MgSc2In (P4/mmm) by PET-OMat-S (machine-learned potential) -> lowest zone-center optical phonon frequency (negative if imaginary) 128.6 cm⁻¹